First-principles data

bare amorphous HfO2, reaction Ru(PhEt)(Et-chd) → Ru(PhEt)* + Et-chd (Ru(PhEt)(Et-chd) = (1-ethyl-1,4-cyclohexadiene)(ethylbenzene)ruthenium), 1.19 nm² cell, gas at 10 Pa by transition-state theory on rev-vdW-DF2//r2SCAN+rVV10 (remark: this method missed its lab check on desorption; one patch of a glass that a learned potential made) -> kB T² d ln k_des/dT for the gaseous product at 250 °C 0.68 eV, log10 of the first-order rate constant for desorption of the gaseous product in s⁻¹ at 250 °C 10.3
amorphous SiO2 with 4.1 Si-CH3 per nm², reaction Hf(NEtMe)4 → Hf(NEtMe)3* + NEtMe* (opening one of the surface's Si-O bonds; Hf(NEtMe)4 = tetrakis(ethylmethylamido)hafnium), 1.45 nm² cell by ωB97M-V//r2SCAN+rVV10 (remark: r2SCAN+rVV10 missed its lab check on barriers; a lower path may exist; may include the release of crowding strain; one patch of a glass that a learned potential made; the saddle covers only part of the step; the slab may have a lower form) -> reaction barrier from the adsorbed state 1.48 eV, ΔETS (vs. separated reactants) 0.50 eV
clean TiN(100) surface, reaction AlH3(NMe3) → AlH3* + NMe3* (AlH3(NMe3) = trihydrido(trimethylamine)aluminium), 1.16 nm² cell, gas at 10 Pa by transition-state theory on optB88-vdW//r2SCAN+rVV10 (remark: r2SCAN+rVV10 missed its lab check on sticking probabilities; a lower path may exist; its electronic state is in doubt; the saddle may be that of another motion) -> activation energy for reaction out of the adsorbed state from the Arrhenius equation at 250 °C 0.48 eV, log10(k/s⁻¹) from the adsorbed state at 250 °C 9.3, log10 kr (reverse reaction, kr in s⁻¹) at 250 °C 7.0, log10(r_fwd / s⁻¹) per site at 250 °C, reverse reaction neglected 4.4
clean tungsten (110) surface, reaction SiH3(NiPr2) → SiH3* + NiPr2* (SiH3(NiPr2) = (diisopropylamino)silane) at a full inhibitor layer of aniline (bound by aniline → C6H6N* + ½ H2; 2.7 per nm²), 1.48 nm² cell by optB88-vdW//r2SCAN+rVV10 (remark: not checked against measurements; from a constrained structure, not a true saddle; the inhibitors move aside, over an unknown barrier) -> ΔETS (vs. separated reactants) 1.71 eV, reaction barrier from the adsorbed state 3.24 eV, ETS(inhibited) − ETS(uninhibited), each at its best site 4.12 eV